compound	symmetry	case	method	remark	result	experiment
AgHgBiF6 (silver mercury bismuth fluoride)	P3	-	r2SCAN meta-GGA	doubtful	direction-averaged hole mass m_h (harmonic mean) 6.930 mₑ	-
Ti-W compound Ti2W3	R-3m	ε_biax = +1% in the (0001) plane	DFT-LDA	-	D(E) averaged from about 0.2 eV below to about 0.2 eV above E_F 1.136 states/eV per atom; strain energy 2.748 meV/atom; average in-plane stress (tensile positive) 3.116 GPa	-
Ta2MoN3 (tantalum molybdenum nitride)	R32	-	HSE06 hybrid DFT	-	V/N 10.4 Å^3/atom	-
K2Li4BiAs (potassium lithium bismuth arsenide)	Pmm2	-	r2SCAN meta-GGA	without LO-TO splitting	top zone-centre optical mode 429 cm^-1	-
NbVO5 (niobium vanadium oxide)	Ama2	ε_biax = +3.6% in the (001) plane	r2SCAN+D3(BJ)-ATM	-	lowest ω_opt(Γ) (< 0 if imaginary) 28.72 cm^-1; average ε_∞ 3.462; orientationally averaged refractive index in the long-wavelength limit 1.861	-
K2PdS2 (potassium palladium sulfide)	Immm	-	r2SCAN meta-GGA	-	computed minimum direct band gap 1.829 eV	-
CdAlAsSe	R3m	ε_biax = -2% in the (0001) plane	SCAN	-	V/N 24.6 Å^3/atom	-
ordered Ga0.25Al0.75As	Amm2	-	r2SCAN meta-GGA	-	length of lattice vector a 4.016 Å; b lattice parameter 8.028 Å; unit-cell parameter c 11.34 Å; crystallographic density D_x 4.090 g/cm³; average nearest-neighbor distance 2.456 Å	-
SbP3S2Se4	Cm	-	rVV10	-	enthalpy of formation -0.08 eV atom⁻¹	-
Ti-Pd compound Ti3Pd	Pm-3n	-	DFT (PBEsol)	without LO-TO splitting	top zone-centre optical mode 294 cm^-1	-
ScRhGaAl4	P4/mmm	-	revTPSS	-	D(E) averaged from about 0.2 eV below to about 0.2 eV above E_F 0.279 states/eV per atom	-
CaPbN2 (calcium lead nitride)	I-42d	-	mTASK	-	direction-averaged hole mass m_h (harmonic mean) 1.570 mₑ	-
Y2Si3 (yttrium silicide)	Fdd2	-	r2SCAN meta-GGA	-	electron-phonon coupling strength λ 0.409; electronic mean free path ℓ at 300 K 5.385 nm	-
Zr-Pd-Zn compound Zr4PdZn	P4/mmm	-	HSE06 hybrid DFT	without LO-TO splitting	top zone-centre optical mode 216 cm^-1	-
AgSn5	Cmmm	-	PET-OMat-S (machine-learned potential)	-	K_0 51 GPa	-
Sr5SSe4	I4/mmm	at 1 GPa	r2SCAN meta-GGA	-	lowest ω_opt(Γ) (< 0 if imaginary) 43.98 cm^-1	-
B2 MgAg	Pm-3m	-	r2SCAN meta-GGA	-	computed VBM–CBM gap 0.00 eV	band gap = 0 eV (metallic, no gap)
Rb2LiIrI6 (rubidium lithium iridium iodide)	P-3m1	under 4 GPa	PET-OMAD-S (machine-learned potential)	-	lowest ω_opt(Γ) (< 0 if imaginary) -29.89 cm^-1	-
Ir-Rh compound IrRh3	Cmmm	-	PBEsol+SOC	-	D(E) averaged from about 0.2 eV below to about 0.2 eV above E_F 1.245 states/eV per atom; ⟨v_F⟩ 4.923 10⁵ m/s	-
InGeI2Br	Cm	-	r2SCAN meta-GGA	-	average distance from Ge to the nearest atom 2.647 Å	-
K2HgBr4 (potassium tetrabromomercurate)	C2/m	-	r2SCAN meta-GGA	-	V/N 34.2 Å^3/atom	-
ordered Cu2ZnSiSe2.5S1.5	P1	-	DFT (PBEsol)	-	V/N 19.5 Å^3/atom	-
LaSeO3F	P-1	-3% axial strain in the [001] direction	HSE06 hybrid DFT	-	computed minimum direct band gap 6.173 eV	-
Ni4Zn3Al	I4/mmm	at 7.5 GPa	HSE03	-	lowest ω_opt(Γ) (< 0 if imaginary) 170.2 cm^-1	-
Pd4S (tetrapalladium sulfide)	P-421c	-1% axial strain in the [110] direction	SevenNet-l3i5 (machine-learned potential)	-	V/N 15.3 Å^3/atom	-
Pb4SnSTe4	R-3m	ε_biax = +2% in the (10-10) plane	HSE06 hybrid DFT	-	V/N 33.1 Å^3/atom	-
AgInSeTe	I212121	-	DFT (PBEsol)	-	enthalpy of formation -0.28 eV atom⁻¹	-
OsAsSe	P21/c	-	DFT (PBEsol)	-	lowest ω_opt(Γ) (< 0 if imaginary) 112.6 cm^-1	-
ordered Mg1.5Hg0.5PbS3	P3m1	-	DFT (PBEsol)	without LO-TO splitting	top zone-centre optical mode 354 cm^-1	-
VTaCB	P-6m2	-	BLYP	-	D(E) averaged from about 0.2 eV below to about 0.2 eV above E_F 0.368 states/eV per atom; ⟨v_F⟩ 4.015 10⁵ m/s	-
AlB4As5	R3m	-	HSE06 hybrid DFT	-	V/N 15.3 Å^3/atom	-
Mg-Ca compound Mg3Ca	Pm-3m	-	WC	-	V/N 26.5 Å^3/atom	-